DFT results

TaZn3 (space group P6_3/mmc), (0001)-oriented surface, 11.1 Å thick film by vdW-DF3-opt1 → density of states within about 0.2 eV of the Fermi level 0.650 states/eV per atom